K2MnO4 (space group Pnma, no. 62) was studied in r2SCAN+U (remark: the magnetic order is undecided), where its largest atomic moment equals 0.81 μB, its magnetisation equals 0.10 T and its lead of parallel spins over the best other order equals 0.0 meV per magnetic atom. rock-salt TiC (space group Fm-3m) was studied in r2SCAN, where its formation energy equals -1.0 eV per atom. Experiment gives it a formation enthalpy of -183.4 kJ/mol (298 K). Within r2SCAN, D019 YAl3 (space group P63/mmc) is found to have a root-mean-square Fermi velocity of 6.74 10⁵ m/s. Within r2SCAN, Ti2Te (space group C2/m, no. 12) is found to have a density of 5.97 g/cm³, an energy above competing phases of 33 meV/atom, a cohesive energy of 4.44 eV/atom and a states at Fermi level of 0.62 per eV per atom.